Computed values

With HSE06+D3(BJ), we obtain for trigonal Hf2ZrSe3Te3 (P31m) (remark: doubtful: it includes the strain energy of another functional's geometry) an energy of mixing ΔE_mix (reference states: ZrSeTe and HfSeTe, both in space group P3m1) of 0.133 meV per atom.